Simulation summary

* Ir₂YGe₂ [P4/nmm, #129]: DFT-r2SCAN average net Bader charge per Y atom 1.83 e, average net Bader charge per Ir atom -1.22 e, average net Bader charge per Ge atom 0.31 e
* ZrMgK₂Se₄ [P2/m, #10]: r2SCAN+rVV10 average net Bader charge per K atom 0.79 e, average net Bader charge per Mg atom 1.69 e, average net Bader charge per Zr atom 2.10 e, average net Bader charge per Se atom -1.34 e